First-principles data

We ran PET-OMAD-S (machine-learned potential) on Re9C2N in P-62m and found that its polycrystalline transverse sound velocity is 3.310 km/s and its Debye characteristic temperature from elastic data is 476.8 K.